Calculated properties

crystal	space group	case	functional	remark	result
Ni4Pt4Co(100) surface	I4/mmm	15.8 Å film	DFT-r2SCAN	-	density of electronic states g(E) within roughly 0.2 eV on either side of the Fermi level 0.931 states/eV per atom; spin polarization near EF -61.59 %; largest local magnetic moment (spin contribution) 2.226 μB
Pd4SrSi4	-	(100)-cut slab, about 8 Å thick (on the ordered crystal's own axes), with Cu for the outermost Pd	DFT-HSE06	-	density of electronic states g(E) within roughly 0.2 eV on either side of the Fermi level 0.214 states/eV per atom
FeIr2Pd	R-3m	(11-20) surface, 6.7 Å film	DFT-r2SCAN	-	density of electronic states g(E) within roughly 0.2 eV on either side of the Fermi level 1.166 states/eV per atom; spin polarization near EF 0.63 %; largest local magnetic moment (spin contribution) 3.215 μB
Ru3GaAl2	Cmmm	(010) surface, 6.3 Å film	DFT-HSE06	-	density of electronic states g(E) within roughly 0.2 eV on either side of the Fermi level 0.541 states/eV per atom
TiMnFePt	F-43m	-	DFT (LDA)	-	density of electronic states g(E) within roughly 0.2 eV on either side of the Fermi level 0.557 states/eV per atom; Fermi-surface average of vF 2.866 10⁵ m/s; spin polarization near EF 22.69 %; largest local magnetic moment (spin contribution) 3.151 μB
BiCa2As(110) surface	P4/mmm	5.0 Å film	DFT-PBEsol	doubtful	density of electronic states g(E) within roughly 0.2 eV on either side of the Fermi level 0.368 states/eV per atom
NbRhPtCu	I-4m2	(100) surface, 5.9 Å film	DFT (LDA)	-	density of electronic states g(E) within roughly 0.2 eV on either side of the Fermi level 1.138 states/eV per atom
PdIr4Nb5(110) surface	P4/mmm	4.0 Å film	DFT-HSE06	-	density of electronic states g(E) within roughly 0.2 eV on either side of the Fermi level 0.732 states/eV per atom
MnAu2Ag6	C2/m	(100) surface, 11.7 Å film	HLE17	-	density of electronic states g(E) within roughly 0.2 eV on either side of the Fermi level 0.336 states/eV per atom; spin polarization near EF -5.76 %; largest local magnetic moment (spin contribution) 4.315 μB
RhFeSe2	P-4m2	-	HSE06+D3(BJ)	-	density of electronic states g(E) within roughly 0.2 eV on either side of the Fermi level 0.293 states/eV per atom; Fermi-surface average of vF 5.695 10⁵ m/s
Ta2MoPd	P4/mmm	-	r2SCAN+SOC	-	density of electronic states g(E) within roughly 0.2 eV on either side of the Fermi level 0.782 states/eV per atom; Fermi-surface average of vF 4.121 10⁵ m/s
GaPdSc(11-20) surface	P-6m2	10.9 Å film	r2SCAN+SOC	-	density of electronic states g(E) within roughly 0.2 eV on either side of the Fermi level 0.669 states/eV per atom
Al6Ag(001) surface	I4/mmm	13.7 Å film	DFT-HSE06	-	density of electronic states g(E) within roughly 0.2 eV on either side of the Fermi level 0.433 states/eV per atom
CaRhP	I41md	(100) surface, 8.2 Å film	DFT-HSE06	-	density of electronic states g(E) within roughly 0.2 eV on either side of the Fermi level 0.366 states/eV per atom
Pt3Au2Cu4	C2/m	(100) surface, 8.0 Å film	BEEF-vdW	-	density of electronic states g(E) within roughly 0.2 eV on either side of the Fermi level 0.538 states/eV per atom
RhCa8	Fm-3m	-	DFT-r2SCAN	doubtful	density of electronic states g(E) within roughly 0.2 eV on either side of the Fermi level 0.740 states/eV per atom